Formula	System	Theory	Remark	Dissociation energy to interstitial H 9.1 Å inside the InP, Fermi level at the middle of the InP band gap [eV]	Eb (positive = bound) vs. H_i at 9.1 Å depth in InP, EF = E_CBM of InP [eV]
an In dangling bond (backed by two P and one O) with added H near the interface of Al2O3 on In-terminated InP(001)	0.3 Å into the InP from interface 2, the lower cation-terminated (001) face of InP against Al2O3	HSE06 hybrid DFT	one site in one model; the defect moves or rebonds away from this site; a lower structure may be missing; not checked against measurements	0.23	1.46